Nb4VO12 in P1 was studied in r²SCAN+U, where its maximum longitudinal piezoelectric coefficient d_33 equals 25.8 pC/N, its maximum longitudinal piezoelectric stress coefficient equals 3.65 C m⁻², its maximum e31,f equals 2.13 C m⁻², its piezoelectric d coefficient for hydrostatic loading equals 14.5 pC/N and its maximum shear piezoelectric coefficient equals 45.1 pC/N.
BaFe2O4 in Cmc2_1 was studied in r²SCAN+U, where its maximum longitudinal piezoelectric coefficient d_33 equals 8.6 pC/N, its maximum longitudinal piezoelectric stress coefficient equals 0.67 C m⁻², its maximum e31,f equals 0.47 C m⁻², its piezoelectric d coefficient for hydrostatic loading equals 3.6 pC/N, its minimum principal converse piezoelectric coefficient d with the field along the polar axis equals -4.7 pC/N and its maximum shear piezoelectric coefficient equals 10.2 pC/N.
LiNi2H3P4O14 in Cc was studied in r²SCAN+U, where its maximum longitudinal piezoelectric coefficient d_33 equals 4.9 pC/N, its maximum longitudinal piezoelectric stress coefficient equals 0.63 C m⁻², its maximum e31,f equals 0.20 C m⁻², its piezoelectric d coefficient for hydrostatic loading equals 4.5 pC/N and its maximum shear piezoelectric coefficient equals 4.7 pC/N.
Within r²SCAN+U, MgCrP2O7 in C2 is found to have a maximum longitudinal piezoelectric coefficient d_33 of 6.9 pC/N, a maximum longitudinal piezoelectric stress coefficient of 0.82 C m⁻², a maximum e31,f of 1.52 C m⁻², a piezoelectric d coefficient for hydrostatic loading of 0.6 pC/N, a minimum principal converse piezoelectric coefficient d with the field along the polar axis of -0.2 pC/N and a maximum shear piezoelectric coefficient of 18.7 pC/N.
Na2MnGeO4 in Pc was studied in r²SCAN, where its maximum longitudinal piezoelectric coefficient d_33 equals 18.0 pC/N, its maximum longitudinal piezoelectric stress coefficient equals 0.90 C m⁻², its maximum e31,f equals 1.00 C m⁻², its piezoelectric d coefficient for hydrostatic loading equals 2.7 pC/N and its maximum shear piezoelectric coefficient equals 25.1 pC/N.
FeIn3Ti2O10 in P2_1 was studied in r²SCAN+U, where its maximum longitudinal piezoelectric coefficient d_33 equals 1.9 pC/N, its maximum longitudinal piezoelectric stress coefficient equals 0.25 C m⁻², its maximum e31,f equals 0.50 C m⁻², its piezoelectric d coefficient for hydrostatic loading equals 0.7 pC/N, its minimum principal converse piezoelectric coefficient d with the field along the polar axis equals -1.4 pC/N and its maximum shear piezoelectric coefficient equals 2.9 pC/N.